Q: What does r2SCAN+rVV10 give for a shorted capacitor of polar (Pca21) Hf0.5Zr0.5O2 (001) between Si-ended MoSi2(001) electrodes (8 cation planes thick, ordered alloy, tetragonal MoSi2 strained to fit the film, abrupt single-domain model, polarization counted from cubic fluorite, polarized from bottom to top, with one O moved from the film's outermost layer into the electrode at the bottom interface, one per 53 Å², neutral cell, planes counted from the interface that the polarization points away from) (remark: not checked against measurements)?
A: The defect-induced band shift relative to the Fermi level in cation plane 7 is -0.05 eV and the defect-induced band shift relative to the Fermi level in cation plane 8 is -0.02 eV.

Q: What does harmonic transition-state theory on rev-vdW-DF2 give for WOBr2* → WOBr* + Br* on W(110) (remark: this method missed its lab check on barriers; an earlier saddle may be higher)?
A: The log10 of the forward rate constant in s⁻¹ (200 °C) is 12.9, the log10 of the forward rate constant in s⁻¹ (300 °C) is 12.8, the log10 of the forward rate constant in s⁻¹ (400 °C) is 12.7 and the log10 of the backward rate constant in s⁻¹ (300 °C, per site at unit coverages) is 4.1.

Task: estimate the r2SCAN result for O vacancy near the amorphous ZrO2/amorphous Al2O3 interface (1.7 Å into the amorphous ZrO2 from interface 2, at a site bonded to 1 Al + 2 Zr) (remark: one site in one model; a nearby site is lower; a lower state of another sort isn't counted; includes a wider rearrangement of the stack; the carrier is trapped on other atoms nearby; not converged with the cell's size; a lower structure may be missing; the same calculation in HSE06 missed its lab check).
Answer: effective correlation energy U (charge +1) 1.54 eV

Q: What does HSE06 on r2SCAN geometries give for an O atom (bonded to 1 In, 1 Ga and 1 Zn at 1.83 to 2.20 Å) in a-InGaZnO (In:Ga:Zn = 1:3:2) (defect-free, quenched sample 4) (remark: such values missed their lab check; a learned potential made the glass)?
A: The quadrupole coupling C_Q of ¹⁷O is 4.32 MHz.

Q: What does ωB97M-V//ωB97X-D3(BJ) give for the gas-phase dissociative electron attachment e⁻ + ZnCl(NMe2) → ZnCl⁻ + NMe2 (remark: not checked against measurements)?
A: The thermochemical threshold energy at 0 K is 0.66 eV.

Q: What does LDA give for monoclinic (P21/c) HfO2 with Ti on 6.25% of the cation sites (stress-free, one quasi-random Hf30Ti2O64 cell)?
A: The mean static permittivity (at fixed strain) is 18.5, the lowest principal static permittivity (at fixed strain) is 14.8, the middle principal static permittivity (at fixed strain) is 19.3 and the highest principal static permittivity (at fixed strain) is 21.5.

Task: estimate the rev-vdW-DF2 result for the reaction CHNH2* → NH2* + CH* on Ni(111).
Answer: C-N distance in the transition state (breaking bond) 2.09 Å, magnitude of the transition state's imaginary frequency (rigid slab) 394 cm-1, net Bader charge on the adsorbate in the transition state -0.51 e and zero-point correction to the forward barrier -0.10 eV

Task: estimate the ωB97X-D3(BJ) result for gaseous CrCp (name: (cyclopentadienyl)chromium).
Answer: zero-point energy 2.258 eV

Q: What does rev-vdW-DF2 give for TiNCl2(ads) on TiN(100) with N/Ti termination (remark: this method missed its lab check)?
A: The formation energy (against Ti(s), HCl(g), NH3(g) and H2(g)) is -4.60 eV.

Task: estimate the ωB97M-V/C-PCM//B3LYP-D4 result for SiHF(SiH3)2 + H2O2 → SiHF(SiH3)(OSiH3) + H2O (in water) (undissociated molecules at 1 mol/L in pure water, no explicit solvent) (remark: checked against only a few measurements).
Answer: Gibbs energy of reaction at 25 °C -529.8 kJ/mol

Q: What does r2SCAN+rVV10 give for one K atom on suspended graphene with a V2 defect whose 4 dangling-bond atoms are exchanged alternately for N and O (remark: not checked against measurements; the top is a crossing of two electronic states)?
A: The barrier to pass through the sheet from where it lands is 4.14 eV.

Q: What does r2SCAN give for cadmium replacing carbon in 3C-silicon carbide (#216)?
A: The distance from the Cd atom to its nearest neighbour, Si (charge +4) is 2.39 Å, the displacement of the Cd atom from the lattice site (charge +4) is 0.01 Å, the distance from the Cd atom to its nearest neighbour, Si (charge +3) is 2.36 Å and the displacement of the Cd atom from the lattice site (charge +3) is 0.31 Å.